r2SCAN predicts that Ga2Al4CrV4SiO24 [P1] has a bulk modulus of 109 GPa.
r2SCAN predicts that RuPdAl<sub>2</sub> [Pmma] has a bulk modulus of 196 GPa.
r2SCAN gives Mg<sub>3</sub>TeO<sub>6</sub> (magnesium orthotellurate) [R3] a bulk modulus of 151 GPa.
r2SCAN gives LiWO<sub>3</sub> [R3c] a bulk modulus of 143 GPa.
r2SCAN predicts that NbMo<sub>2</sub>Si<sub>6</sub> [C222] has a bulk modulus of 207 GPa.
r2SCAN gives ZnAl<sub>2</sub>As<sub>2</sub>Te [C222<sub>1</sub>] a bulk modulus of 65 GPa.
r2SCAN predicts that CoPt<sub>2</sub>Al<sub>6</sub> [Immm] has a bulk modulus of 136 GPa.
r²SCAN+rVV10 gives KNbTe<sub>2</sub> [P6<sub>3</sub>/mmc] a bulk modulus of 49 GPa.
r²SCAN+rVV10 gives Mg<sub>2</sub>ZnBeTe<sub>4</sub> [Pmn2<sub>1</sub>] a bulk modulus of 46 GPa.
r²SCAN+rVV10 gives MgIn<sub>4</sub>Te<sub>4</sub> [R-3m] a bulk modulus of 25 GPa.
r²SCAN+U predicts that Li<sub>2</sub>ZnMo<sub>2</sub>O<sub>8</sub> [R3] has a bulk modulus of 22 GPa.
r2SCAN gives LaPd<sub>3</sub>Si [P4/nmm] a bulk modulus of 126 GPa.
r²SCAN+rVV10 predicts that Sr<sub>5</sub>NiBi<sub>2</sub> [Pbam] has a bulk modulus of 30 GPa.
r2SCAN predicts that Na<sub>2</sub>Mo<sub>2</sub>O<sub>7</sub> (disodium dimolybdate) [Cmce] has a bulk modulus of 51 GPa.
r2SCAN predicts that Zr<sub>3</sub>WC<sub>4</sub> [Cmmm] has a bulk modulus of 267 GPa.
r²SCAN+rVV10 gives KTlLa2Se4 [P2/m] a bulk modulus of 39 GPa.
r2SCAN gives MgSeO4·3H2O [P213] a bulk modulus of 39 GPa.
r2SCAN predicts that Ir<sub>6</sub>O [P-3m1] has a bulk modulus of 321 GPa.
r2SCAN gives CsHf<sub>5</sub>Ta<sub>2</sub>N<sub>8</sub> [P-6m2] a bulk modulus of 207 GPa.
r²SCAN+rVV10 predicts that IrAsSe [Pca21] has a bulk modulus of 173 GPa.
r2SCAN gives PtAg3 [I4/mmm] a bulk modulus of 136 GPa.
r2SCAN predicts that W<sub>3</sub>ZnC<sub>2</sub>N<sub>2</sub> [P6<sub>3</sub>/mmc] has a bulk modulus of 335 GPa.
PBEsol gives AuMoN<sub>2</sub> [P6<sub>3</sub>/mmc] a bulk modulus of 252 GPa.
r2SCAN gives WIr<sub>2</sub> [Cmcm] a bulk modulus of 370 GPa.